Relaxed structures from a DFT study of these cases:
- an O vacancy with added 2 H near the interface of HfO2 on Ge(001)
- an O vacancy near the interface of HfO2 on Ge(001)

They can include metastable forms and reference structures, such as a clean host or a free molecule. Learned potentials proposed many of the starting structures, and made any amorphous part.

A periodic cell (Ge88H6Hf37O85, charge +3, net moment 1 μB), relaxed in r2SCAN:
216
Lattice="11.3521 0 0 0 11.3521 0 -0.0988 -0.4446 27.7928" pbc="T T T"
Ge 10.984 8.861 0.426
Ge 0.372 2.515 0.467
Ge 5.788 7.992 0.537
Ge 2.628 0.094 0.601
Ge 3.277 5.054 0.611
Ge 8.069 5.559 0.582
Ge 8.653 0.068 0.694
Ge 5.089 3.282 0.677
Ge 9.754 7.085 1.676
Ge 7.013 9.844 1.722
Ge 4.159 1.425 1.942
Ge 1.444 4.157 1.931
Ge 1.24 9.945 1.939
Ge 10.047 1.482 2.029
Ge 4.13 6.929 1.956
Ge 6.872 4.137 2.099
Ge 11.243 5.656 3.137
Ge 8.423 8.472 3.247
Ge 5.609 11.266 3.207
Ge 2.703 8.457 3.257
Ge 2.743 2.747 3.447
Ge 8.462 2.793 3.368
Ge 11.298 -0.034 3.475
Ge 5.569 5.654 3.487
Ge 7.033 1.295 4.693
Ge 9.876 4.279 4.706
Ge 1.301 7.013 4.659
Ge 4.174 9.883 4.67
Ge 4.157 4.19 4.83
Ge 7.031 7.106 4.769
Ge 9.818 9.853 4.751
Ge 1.356 1.371 4.875
Ge 5.63 2.737 6.127
Ge 8.456 5.672 6.147
Ge 11.27 8.424 6.111
Ge 2.807 -0.072 6.178
Ge 8.419 -0.073 6.163
Ge 11.261 2.836 6.181
Ge 2.711 5.638 6.152
Ge 5.587 8.503 6.152
Ge 7.038 4.193 7.515
Ge 4.144 7.076 7.55
Ge 1.342 9.85 7.522
Ge 4.229 1.354 7.588
Ge 9.833 1.374 7.566
Ge 1.348 4.225 7.609
Ge 9.881 7.045 7.587
Ge 7.013 9.892 7.6
Ge 11.29 -0.075 8.928
Ge 5.575 5.6 8.895
Ge 5.619 -0.047 9.03
Ge 2.8 2.783 8.983
Ge 8.438 2.814 8.982
Ge 11.278 5.623 9.017
Ge 2.738 8.494 8.995
Ge 8.483 8.495 8.983
Ge 1.356 1.335 10.339
Ge 7.018 7.019 10.256
Ge 7.036 1.39 10.416
Ge 4.197 4.228 10.409
Ge 9.893 4.174 10.428
Ge 1.31 7.087 10.409
Ge 4.147 9.932 10.432
Ge 9.914 9.909 10.439
Ge 8.438 5.671 11.706
Ge 5.591 8.395 11.662
Ge 8.536 0.05 11.823
Ge -0.034 2.656 11.812
Ge 2.695 5.617 11.776
Ge 2.699 0.012 11.9
Ge 5.642 2.827 11.851
Ge -0.03 8.493 11.917
Ge 7.037 9.88 12.958
Ge 4.168 7.004 13.111
Ge 7.237 4.12 13.172
Ge 1.308 4.165 13.184
Ge 9.865 7 13.22
Ge 4.217 1.426 13.319
Ge 9.973 1.297 13.415
Ge 1.376 9.92 13.397
Ge 5.794 5.654 14.294
Ge 10.782 5.115 14.415
Ge 8.177 8.322 14.402
Ge 5.578 11.105 14.405
Ge 3.171 8.698 14.548
Ge 9.114 3.275 14.571
O 6.791 7.158 14.706
Ge 0.143 0.023 14.944
O 3.686 2.319 14.991
O 4.459 9.897 15.208
H 1.132 1.14 15.397
H 6.411 0.409 15.525
H 4.05 1.777 15.733
Ge 2.132 3.517 15.688
H 11.24 5.437 15.826
O 5.75 5.271 16.053
O 2.835 8.077 16.146
O 3.028 5.023 16.194
O 8.102 8.702 16.158
O 8.784 2.946 16.286
O 10.926 10.603 16.433
O 8.586 5.828 16.712
Hf 6.795 7.012 16.823
O 0.237 7.648 16.985
O 2.318 10.47 17.197
O 4.425 0.677 17.348
O 5.975 2.952 17.328
Hf 2.039 6.679 17.423
O 5.159 7.897 17.361
Hf 4.316 9.664 17.427
Hf 7.763 4.11 17.567
O 6.266 10.328 17.641
O 8.401 0.411 17.683
O 2.646 2.962 17.655
Hf 4.475 4.364 17.67
O 0.564 5.364 17.929
Hf 0.563 9.476 17.858
Hf 6.397 1.055 17.985
Hf 8.283 9.738 17.965
Hf 2.575 0.867 18.18
Hf 10.045 6.731 18.184
O 6.177 5.46 18.406
O 7.83 7.667 18.518
O 10.034 8.849 18.484
O 0.578 1.498 18.574
O 3.414 5.774 18.667
Hf 9.787 1.521 18.761
O 10.425 3.507 18.922
O 1.989 8.138 18.857
O 8.018 2.634 19.02
Hf 1.026 3.691 19.042
O 8.602 5.243 19.082
O 4.135 9.843 19.474
O 1.284 10.447 19.597
O 10.201 -0.21 19.721
O 4.4 3.639 19.739
O 5.849 0.835 19.849
O 7.665 10.107 19.906
O 3.061 1.057 20.024
Hf 6.989 6.466 19.983
O 10.523 6.686 20.064
O 1.55 5.009 20.526
Hf 9.187 3.98 20.601
O 6.031 8.129 20.551
Hf 3.522 5.37 20.708
Hf 2.485 9.08 20.704
Hf 5.753 10.206 20.738
Hf 0.662 0.665 20.797
O 1.166 2.624 20.836
O 9.985 1.94 20.862
Hf 4.6 2.028 21.002
Hf 9.14 10.266 21.243
O 3.355 7.277 21.296
O 8.017 5.522 21.424
O 5.486 5.755 21.429
O 10.622 4.588 21.814
Hf 10.852 6.766 22.016
O 0.816 8.429 22.009
O 9.352 8.426 22.009
O 4.099 9.528 22.025
O 1.877 10.869 22.06
O 8.13 3.138 22.197
O 10.73 -0.189 22.309
O 8.127 0.223 22.319
O 5.377 0.319 22.272
Hf 1.125 3.937 22.444
O 3.159 4.355 22.43
Hf 5.121 7.706 22.399
O 3.295 1.781 22.525
O 5.435 3.173 22.529
O 6.718 9.293 22.689
Hf 6.792 4.593 22.799
Hf 9.531 1.821 22.911
Hf 3.552 -0.089 23.347
O 0.207 2.178 23.315
O 0.927 5.875 23.299
O 6.725 6.716 23.444
Hf 0.547 9.862 23.468
O 9.551 6.411 23.573
Hf 8.302 8.11 23.821
Hf 6.715 -0.173 23.908
Hf 3.879 3.192 23.997
O 4.564 7.536 24.326
O 2.336 9.908 24.358
O 9.409 3.272 24.541
O 1.869 3.704 24.516
O 10.253 9.081 24.46
O 8.821 0.848 24.6
O 4.926 10.441 24.637
O 6.388 1.682 24.818
O 7.274 4.513 24.78
O 4.781 4.791 24.804
O 3.011 1.385 24.919
O 0.077 -0.002 25.019
O 7.849 9.8 24.984
Hf 1.047 1.812 25.186
Hf 9.291 5.297 25.233
Hf 1.505 5.749 25.32
Hf 5.969 6.306 25.381
O 8.055 6.942 25.585
Hf 3.61 8.887 25.607
Hf 9.604 10.63 25.633
Hf 7.971 2.44 25.709
O 2.133 7.559 25.696
O 11.055 5.657 26.023
O 11.204 2.565 26.628
O 5.144 7.826 26.677
O 2.606 4.929 26.807
H 0.141 8.036 26.876
O 8.378 0.634 27.007
O 8.52 4.112 27.003
H 5.527 2.461 27.066
O 3.332 9.986 27.246
O 1.47 0.868 27.544
O 6.568 6.051 27.634
O 9.769 9.823 27.588

A periodic cell (Ge88H6Hf37O85, charge +2), relaxed in r2SCAN:
216
Lattice="11.3521 0 0 0 11.3521 0 -0.0988 -0.4446 27.7928" pbc="T T T"
Ge 10.987 8.86 0.428
Ge 0.363 2.518 0.466
Ge 5.788 7.996 0.538
Ge 2.626 0.097 0.598
Ge 3.267 5.058 0.621
Ge 8.068 5.56 0.583
Ge 8.655 0.067 0.695
Ge 5.081 3.29 0.674
Ge 9.752 7.088 1.674
Ge 7.011 9.849 1.719
Ge 4.154 1.431 1.938
Ge 1.435 4.159 1.933
Ge 1.238 9.951 1.939
Ge 10.043 1.486 2.03
Ge 4.126 6.937 1.955
Ge 6.865 4.14 2.096
Ge 11.238 5.661 3.138
Ge 8.42 8.477 3.243
Ge 5.606 11.273 3.203
Ge 2.7 8.464 3.256
Ge 2.736 2.75 3.444
Ge 8.457 2.798 3.367
Ge 11.294 -0.029 3.475
Ge 5.564 5.66 3.484
Ge 7.027 1.301 4.69
Ge 9.87 4.287 4.703
Ge 1.296 7.021 4.657
Ge 4.17 9.892 4.666
Ge 9.812 9.859 4.748
Ge 4.149 4.195 4.824
Ge 7.025 7.114 4.764
Ge 1.35 1.382 4.87
Ge 5.624 2.747 6.123
Ge 2.705 5.644 6.149
Ge 8.45 5.681 6.14
Ge 11.265 8.434 6.108
Ge 5.582 8.512 6.147
Ge 2.803 -0.057 6.169
Ge 8.414 -0.065 6.16
Ge 11.255 2.845 6.178
Ge 7.033 4.202 7.507
Ge 4.138 7.086 7.543
Ge 1.337 9.87 7.507
Ge 4.225 1.363 7.585
Ge 9.826 1.385 7.562
Ge 1.34 4.233 7.607
Ge 9.875 7.052 7.581
Ge 7.007 9.9 7.597
Ge 11.287 -0.06 8.922
Ge 5.572 5.609 8.885
Ge 5.614 -0.037 9.028
Ge 2.797 2.793 8.979
Ge 8.431 2.827 8.978
Ge 11.268 5.634 9.011
Ge 2.732 8.519 8.972
Ge 8.478 8.504 8.978
Ge 1.344 1.353 10.338
Ge 7.01 7.03 10.251
Ge 7.025 1.407 10.415
Ge 9.886 4.178 10.425
Ge 4.186 4.254 10.399
Ge 1.306 7.121 10.374
Ge 4.138 9.942 10.427
Ge 9.904 9.926 10.43
Ge 2.659 5.651 11.729
Ge 8.428 5.678 11.698
Ge 5.584 8.406 11.659
Ge 8.532 0.066 11.821
Ge -0.018 2.704 11.812
Ge 5.625 2.842 11.844
Ge 2.694 0.023 11.891
Ge -0.04 8.503 11.898
Ge 7.045 9.878 12.957
Ge 4.154 7 13.087
Ge 1.448 4.117 13.173
Ge 7.232 4.124 13.166
Ge 9.875 6.99 13.211
Ge 4.205 1.432 13.314
Ge 9.99 1.31 13.397
Ge 1.373 9.917 13.379
Ge 10.849 5.089 14.346
Ge 5.771 5.645 14.287
Ge 8.175 8.301 14.398
Ge 5.574 11.106 14.391
Ge 3.167 8.693 14.537
Ge 9.13 3.288 14.551
O 6.776 7.149 14.698
Ge 0.151 0.019 14.931
O 3.653 2.297 14.942
O 4.45 9.9 15.197
H 1.138 1.133 15.378
H 6.403 0.402 15.519
Ge 1.962 3.516 15.598
H 3.998 1.756 15.689
H 11.231 5.446 15.778
O 5.706 5.269 16.043
O 2.821 8.082 16.138
O 8.09 8.695 16.149
O 2.953 4.972 16.225
O 8.77 2.957 16.26
O 10.937 10.59 16.419
O 8.575 5.829 16.706
Hf 6.773 6.998 16.817
O 0.25 7.641 16.973
O 2.324 10.492 17.218
O 5.972 2.945 17.332
O 5.151 7.908 17.349
O 4.441 0.661 17.362
Hf 2.044 6.653 17.41
Hf 4.312 9.68 17.416
Hf 7.755 4.107 17.558
O 8.414 0.398 17.677
Hf 4.424 4.316 17.676
O 6.272 10.324 17.652
Hf 0.586 9.47 17.845
O 2.741 2.966 17.914
Hf 6.413 1.052 17.988
O 0.547 5.387 17.974
Hf 8.286 9.72 17.958
Hf 2.611 0.898 18.226
Hf 10.066 6.715 18.172
O 6.177 5.456 18.395
O 7.817 7.667 18.512
O 10.043 8.839 18.466
O 0.593 1.469 18.603
O 3.42 5.763 18.678
Hf 9.8 1.507 18.755
O 10.435 3.483 18.911
O 2.004 8.127 18.851
O 8.026 2.621 19.007
Hf 1.05 3.688 19.051
O 8.612 5.234 19.069
O 4.138 9.831 19.472
O 1.269 10.415 19.622
O 10.195 -0.22 19.733
O 4.489 3.659 19.817
O 5.869 0.833 19.857
O 7.669 10.097 19.908
Hf 6.993 6.459 19.966
O 3.103 1.017 20.077
O 10.513 6.689 20.068
O 1.572 4.998 20.545
Hf 9.203 3.974 20.581
O 6.037 8.126 20.55
Hf 3.545 5.359 20.719
Hf 2.493 9.065 20.692
Hf 5.751 10.203 20.723
Hf 0.659 0.653 20.8
O 1.183 2.612 20.846
O 9.998 1.933 20.864
Hf 4.632 2.028 21.027
Hf 9.136 10.262 21.249
O 3.372 7.271 21.301
O 8.035 5.524 21.406
O 5.504 5.761 21.446
O 10.632 4.579 21.808
Hf 10.849 6.761 22.012
O 0.823 8.417 22.016
O 9.36 8.424 22.02
O 4.107 9.53 22.023
O 1.876 10.87 22.076
O 8.137 3.134 22.176
O 10.729 -0.197 22.319
O 8.131 0.226 22.328
O 5.391 0.312 22.281
Hf 1.136 3.933 22.446
Hf 5.134 7.707 22.398
O 3.312 1.79 22.548
O 3.169 4.372 22.464
O 5.448 3.18 22.584
O 6.732 9.285 22.699
Hf 6.819 4.598 22.787
Hf 9.535 1.821 22.904
Hf 3.556 -0.089 23.342
O 0.208 2.172 23.323
O 0.919 5.869 23.307
O 6.729 6.712 23.453
Hf 0.555 9.852 23.465
O 9.543 6.4 23.571
Hf 8.305 8.108 23.827
Hf 6.718 -0.181 23.912
Hf 3.88 3.201 24.024
O 4.566 7.53 24.326
O 2.343 9.903 24.359
O 9.4 3.28 24.532
O 1.861 3.702 24.53
O 10.258 9.073 24.469
O 8.849 0.848 24.605
O 4.928 10.436 24.639
O 6.405 1.663 24.838
O 7.261 4.518 24.777
O 3.011 1.383 24.934
O 4.746 4.787 24.9
O 0.093 -0.015 25.028
O 7.856 9.8 24.992
Hf 1.048 1.806 25.19
Hf 9.284 5.298 25.233
Hf 1.495 5.745 25.323
Hf 5.962 6.299 25.385
O 8.06 6.942 25.595
Hf 3.612 8.883 25.604
Hf 9.617 10.625 25.634
Hf 7.987 2.43 25.713
O 2.137 7.553 25.699
O 11.045 5.664 26.027
O 11.183 2.553 26.626
O 5.148 7.831 26.678
O 2.555 4.925 26.834
H 0.146 8.037 26.879
O 8.384 0.634 27.011
O 8.515 4.11 27.004
H 5.515 2.465 27.064
O 3.328 9.984 27.245
O 1.468 0.875 27.547
O 6.567 6.055 27.64
O 9.773 9.824 27.593

A periodic cell (Ge88H6Hf37O85, charge +2), relaxed in r2SCAN:
216
Lattice="11.3521 0 0 0 11.3521 0 -0.0988 -0.4446 27.7928" pbc="T T T"
Ge 0.3 2.426 0.494
Ge 5.853 7.917 0.543
Ge 11.098 8.701 0.483
Ge 2.603 0.061 0.62
Ge 5.083 3.19 0.625
Ge 3.272 4.949 0.617
Ge 8.128 5.492 0.558
Ge 8.796 11.218 0.721
Ge 9.799 6.984 1.697
Ge 7.059 9.755 1.728
Ge 4.17 1.358 1.929
Ge 1.425 4.073 1.926
Ge 4.154 6.852 1.916
Ge 6.893 4.043 2.025
Ge 1.285 9.87 1.973
Ge 10.061 1.364 2.087
Ge 11.26 5.569 3.155
Ge 8.456 8.38 3.245
Ge 5.629 11.196 3.183
Ge 8.455 2.711 3.349
Ge 2.752 8.38 3.252
Ge 2.736 2.65 3.427
Ge 5.596 5.56 3.431
Ge -0.012 11.223 3.508
Ge 1.326 6.944 4.643
Ge 7.033 1.226 4.677
Ge 9.879 4.192 4.694
Ge 7.047 7.012 4.739
Ge 4.209 9.807 4.66
Ge 9.84 9.771 4.738
Ge 4.164 4.105 4.766
Ge 1.384 1.284 4.887
Ge 5.621 2.675 6.094
Ge 2.743 5.552 6.098
Ge 8.467 5.595 6.132
Ge 5.615 8.42 6.124
Ge 11.286 8.353 6.093
Ge 8.44 11.208 6.119
Ge 11.273 2.755 6.158
Ge 2.832 11.193 6.181
Ge 9.837 1.304 7.527
Ge 7.018 4.136 7.484
Ge 4.168 6.973 7.495
Ge 1.356 9.756 7.515
Ge 7.051 9.823 7.547
Ge 4.24 1.294 7.567
Ge 1.366 4.161 7.553
Ge 9.888 6.992 7.565
Ge 2.808 2.744 8.947
Ge 8.422 2.752 8.913
Ge 5.595 5.558 8.899
Ge 11.309 5.573 8.95
Ge 2.755 8.345 8.938
Ge 11.283 11.204 8.889
Ge 5.664 -0.116 8.953
Ge 8.476 8.432 8.971
Ge 1.354 1.276 10.257
Ge 9.855 4.172 10.299
Ge 7.014 6.989 10.303
Ge 4.228 9.767 10.263
Ge 7.038 1.346 10.354
Ge 4.201 4.194 10.397
Ge 1.347 6.961 10.408
Ge 9.905 9.844 10.418
Ge 2.831 -0.144 11.593
Ge 11.254 2.688 11.623
Ge 8.481 5.651 11.704
Ge 5.581 8.358 11.734
Ge 8.484 -0.012 11.774
Ge 5.639 2.765 11.781
Ge -0.027 8.391 11.85
Ge 2.732 5.552 11.858
Ge 6.993 9.903 13.037
Ge 4.129 1.314 13.065
Ge 1.236 4.063 13.126
Ge 7.222 4.108 13.118
Ge 1.52 9.816 13.116
Ge 9.912 1.373 13.229
Ge 4.153 6.997 13.268
Ge 9.899 6.976 13.282
Ge 2.141 2.089 14.245
Ge 0.428 0.236 14.3
Ge 5.909 5.713 14.327
Ge 5.46 -0.163 14.411
Ge 9.082 3.304 14.547
Ge 10.827 5.062 14.468
Ge 8.254 8.42 14.482
O 6.852 7.259 14.722
Ge 3.135 8.775 14.676
O 4.276 10.102 15.272
H 6.242 0.53 15.538
H -0.04 5.329 15.885
O -0.049 10.829 15.907
O 2.493 2.423 15.997
O 5.905 5.325 16.075
H 2.371 3.37 16.195
O 8.134 8.902 16.226
H 10.54 -0.073 16.303
O 8.672 3.082 16.26
O 2.555 8.437 16.285
O 3.019 5.493 16.424
O 8.569 6.006 16.729
Hf 6.732 7.22 16.856
O 0.001 7.915 17.118
O 5.122 8.235 17.145
O 8.103 0.618 17.546
O 4.421 0.714 17.476
O 5.759 3.157 17.471
Hf 7.562 4.261 17.469
Hf 1.936 6.866 17.497
Hf 4.212 9.956 17.627
O 2.185 10.753 17.593
Hf 4.26 4.673 17.744
Hf 2.503 1.355 18.036
O 0.396 5.62 18.016
Hf 0.461 9.696 18.013
Hf 6.306 1.294 18.145
Hf 8.258 9.95 18.116
O 2.622 3.446 18.213
O 10.15 10.972 18.157
O 0.508 1.771 18.322
Hf 9.918 6.813 18.253
O 6.221 10.421 18.274
O 5.968 5.784 18.393
O 7.78 7.833 18.543
Hf 9.752 1.613 18.634
O 7.944 2.746 18.948
O 3.25 6.045 18.9
O 10.313 3.576 19.023
O 8.329 5.329 19.013
O 1.862 8.389 18.967
O 10.036 8.768 19.105
Hf 0.905 3.985 19.157
O 4.065 9.928 19.629
O 5.798 1.028 20.03
O 2.849 1.135 19.994
O 4.396 3.817 20.038
Hf 6.878 6.59 19.992
O 0.604 10.455 20.023
O 8.025 10.361 20.123
O 10.234 6.253 20.161
Hf 9.096 4.222 20.544
O 10.104 1.246 20.628
O 6.055 8.291 20.557
Hf 5.891 10.337 20.737
O 1.114 2.834 20.827
O 1.375 5.284 20.769
Hf 2.501 9.144 20.796
Hf 9.882 9.995 20.823
Hf 3.429 5.49 20.872
Hf 0.946 0.861 21.141
Hf 4.461 2.124 21.098
O 7.904 5.615 21.418
O 3.335 7.418 21.442
O 5.417 5.881 21.489
O 9.429 8.416 21.936
O 8.106 3.133 22.016
O 10.507 4.413 21.954
Hf 10.89 6.669 22
O 0.78 8.342 21.959
O 4.228 9.64 22.059
O 2 10.774 22.149
O 5.378 0.417 22.404
O 10.831 10.949 22.395
Hf 1.021 3.947 22.549
Hf 5.167 7.836 22.462
O 8.164 0.302 22.573
O 3.108 1.767 22.551
O 3.054 4.423 22.58
O 5.327 3.166 22.722
Hf 9.456 1.71 22.775
Hf 6.763 4.577 22.767
O 6.737 9.314 22.77
O 0.314 1.923 23.104
Hf 3.616 -0.115 23.44
O 0.839 5.858 23.433
O 6.744 6.786 23.421
O 9.54 6.427 23.499
Hf 0.632 9.681 23.517
Hf 8.347 8.173 23.745
Hf 6.742 -0.179 23.949
Hf 3.739 3.267 24.098
O 2.501 9.671 24.266
O 9.498 3.364 24.432
O 4.569 7.497 24.352
O 10.357 8.91 24.491
O 1.654 3.631 24.586
O 9.652 0.918 24.707
O 7.265 4.665 24.676
O 4.952 10.471 24.773
O 8.037 9.889 24.949
O 2.912 1.378 24.964
O 7.013 1.552 24.995
O 4.703 4.765 24.976
O 0.422 -0.318 25.14
Hf 0.909 1.659 25.125
Hf 9.252 5.345 25.152
Hf 6.013 6.305 25.341
Hf 1.418 5.699 25.425
O 8.075 7.022 25.547
Hf 3.635 8.806 25.675
Hf 9.823 10.49 25.657
O 2.17 7.458 25.843
Hf 8.604 2.258 25.871
O 10.969 5.669 26.106
O 10.955 2.314 26.642
O 5.226 7.814 26.698
O 2.48 4.731 26.846
O 8.648 0.432 27.04
H 5.455 2.343 27.012
O 8.592 4.1 26.953
H 0.33 7.891 26.972
O 3.283 9.963 27.251
O 1.437 0.845 27.588
O 6.651 6.011 27.625
O 9.897 9.632 27.632

A periodic cell (Ge88H6Hf37O85, charge +2), relaxed in r2SCAN:
216
Lattice="11.3521 0 0 0 11.3521 0 -0.0988 -0.4446 27.7928" pbc="T T T"
Ge 0.293 2.426 0.494
Ge 5.851 7.917 0.541
Ge 11.094 8.7 0.484
Ge 2.598 0.065 0.618
Ge 5.079 3.189 0.625
Ge 3.27 4.949 0.623
Ge 8.126 5.494 0.555
Ge 8.79 11.218 0.72
Ge 9.795 6.984 1.697
Ge 7.054 9.755 1.729
Ge 4.166 1.358 1.928
Ge 1.42 4.073 1.926
Ge 4.152 6.853 1.917
Ge 6.89 4.044 2.02
Ge 1.282 9.87 1.969
Ge 10.056 1.363 2.087
Ge 11.254 5.57 3.157
Ge 8.452 8.379 3.246
Ge 5.623 11.197 3.184
Ge 8.45 2.712 3.348
Ge 2.748 8.381 3.251
Ge 2.732 2.648 3.427
Ge 5.595 5.559 3.429
Ge 11.336 11.221 3.504
Ge 1.322 6.946 4.643
Ge 7.029 1.228 4.677
Ge 9.873 4.192 4.694
Ge 7.043 7.011 4.738
Ge 4.202 9.808 4.661
Ge 9.837 9.772 4.736
Ge 4.163 4.105 4.764
Ge 1.377 1.282 4.884
Ge 5.619 2.676 6.097
Ge 2.739 5.551 6.093
Ge 8.461 5.595 6.134
Ge 5.609 8.418 6.121
Ge 11.282 8.354 6.094
Ge 8.438 11.21 6.114
Ge 11.268 2.753 6.154
Ge 2.822 11.192 6.181
Ge 9.832 1.305 7.527
Ge 7.016 4.137 7.492
Ge 1.361 4.158 7.546
Ge 4.162 6.971 7.491
Ge 1.347 9.758 7.522
Ge 7.047 9.823 7.537
Ge 4.229 1.297 7.563
Ge 9.883 6.992 7.564
Ge 5.657 -0.117 8.938
Ge 11.274 -0.141 8.896
Ge 2.799 2.747 8.947
Ge 8.426 2.754 8.92
Ge 5.584 5.558 8.902
Ge 11.305 5.568 8.943
Ge 2.749 8.338 8.935
Ge 8.468 8.433 8.966
Ge 4.229 9.763 10.249
Ge 1.348 1.283 10.264
Ge 7.022 1.346 10.34
Ge 9.871 4.167 10.311
Ge 7.009 6.989 10.299
Ge 4.189 4.196 10.405
Ge 1.344 6.947 10.402
Ge 9.889 9.846 10.417
Ge 2.841 -0.142 11.572
Ge 11.277 2.702 11.659
Ge 8.478 5.649 11.695
Ge 5.576 8.361 11.73
Ge 8.452 -0.011 11.766
Ge 5.625 2.754 11.776
Ge -0.034 8.381 11.826
Ge 2.713 5.54 11.877
Ge 6.955 9.922 13.048
Ge 4.084 1.337 13.061
Ge 7.212 4.103 13.104
Ge 1.516 9.81 13.068
Ge 9.875 1.377 13.211
Ge 1.251 4.061 13.207
Ge 4.147 7 13.264
Ge 9.89 6.984 13.268
Ge 0.413 0.247 14.209
Ge 2.131 2.066 14.342
Ge 5.91 5.718 14.309
Ge 5.406 -0.143 14.416
Ge 9.072 3.312 14.54
Ge 10.81 5.08 14.472
Ge 8.251 8.441 14.461
O 6.87 7.252 14.716
Ge 3.111 8.774 14.662
O 4.22 10.123 15.306
H 6.197 0.532 15.551
H 11.264 5.358 15.895
O 0.061 10.83 15.865
O 2.456 1.942 16.034
O 5.921 5.319 16.062
O 2.445 8.462 16.244
O 8.142 8.901 16.221
H 10.718 -0.034 16.34
O 8.662 3.08 16.258
O 3.083 5.629 16.38
H 2.048 10.812 16.546
O 8.569 5.995 16.727
Hf 6.762 7.214 16.839
O -0.059 7.898 17.11
O 5.127 8.215 17.111
O 5.757 3.164 17.484
Hf 7.557 4.254 17.463
Hf 1.94 6.875 17.481
O 2.19 10.753 17.503
O 8.117 0.629 17.579
O 4.457 0.709 17.565
Hf 4.256 4.722 17.67
Hf 4.36 9.955 17.665
Hf 2.548 1.511 17.972
O 0.401 5.638 18.019
Hf 0.388 9.614 18.048
Hf 8.296 9.955 18.101
O 10.18 10.989 18.084
Hf 6.327 1.317 18.18
O 2.612 3.519 18.177
O 6.271 10.406 18.248
Hf 9.896 6.786 18.252
O 5.963 5.797 18.38
O 0.556 1.745 18.456
O 7.797 7.831 18.538
Hf 9.771 1.618 18.643
O 3.248 6.045 18.887
O 7.954 2.754 18.966
O 10.319 3.587 19.002
O 8.321 5.323 19.01
O 1.852 8.406 18.955
O 10.042 8.786 19.103
Hf 0.903 4.015 19.17
O 4.073 9.913 19.628
O 2.871 1.129 20.004
Hf 6.872 6.588 19.986
O 0.597 10.448 20.012
O 5.836 1.001 20.062
O 4.381 3.795 20.055
O 8.045 10.359 20.115
O 10.22 6.259 20.16
Hf 9.087 4.211 20.542
O 10.1 1.259 20.626
O 6.061 8.293 20.556
O 1.154 2.868 20.839
O 1.365 5.32 20.779
Hf 2.506 9.147 20.803
Hf 5.936 10.335 20.811
Hf 3.431 5.475 20.863
Hf 9.881 10.001 20.861
Hf 0.986 0.884 21.071
Hf 4.456 2.1 21.093
O 7.894 5.601 21.409
O 3.333 7.415 21.432
O 5.412 5.881 21.481
O 10.51 4.409 21.939
O 9.422 8.411 21.934
O 8.11 3.125 22.022
Hf 10.902 6.664 21.995
O 0.773 8.354 21.953
O 4.223 9.637 22.065
O 1.996 10.788 22.137
O 5.379 0.413 22.429
O 10.824 10.965 22.401
Hf 5.156 7.827 22.459
O 8.159 0.287 22.565
O 3.117 1.773 22.565
Hf 1.019 3.951 22.567
O 3.05 4.437 22.59
O 5.326 3.163 22.725
O 6.73 9.331 22.748
Hf 9.468 1.695 22.772
Hf 6.761 4.566 22.768
O 0.317 1.931 23.103
O 0.832 5.86 23.442
O 6.743 6.793 23.413
Hf 3.61 -0.11 23.451
O 9.543 6.425 23.49
Hf 0.632 9.697 23.514
Hf 8.348 8.166 23.745
Hf 6.744 -0.169 23.972
Hf 3.743 3.27 24.096
O 4.568 7.498 24.348
O 2.5 9.671 24.262
O 9.509 3.362 24.433
O 10.356 8.912 24.482
O 1.656 3.633 24.597
O 9.642 0.909 24.702
O 7.272 4.669 24.67
O 4.954 10.472 24.779
O 8.032 9.879 24.947
O 2.91 1.375 24.97
O 7.014 1.562 25.001
O 4.713 4.769 24.972
O 0.417 -0.318 25.141
Hf 0.909 1.662 25.123
Hf 9.258 5.343 25.148
Hf 6.016 6.307 25.339
Hf 1.419 5.702 25.434
O 8.081 7.022 25.539
Hf 3.635 8.807 25.677
Hf 9.821 10.485 25.659
O 2.171 7.461 25.846
Hf 8.615 2.26 25.874
O 10.969 5.669 26.111
O 10.944 2.308 26.639
O 5.226 7.816 26.694
O 2.486 4.737 26.848
O 8.592 4.102 26.948
O 8.644 0.428 27.035
H 5.446 2.345 27.009
H 0.319 7.891 26.969
O 3.277 9.969 27.244
O 1.432 0.849 27.585
O 6.651 6.014 27.616
O 9.892 9.631 27.631
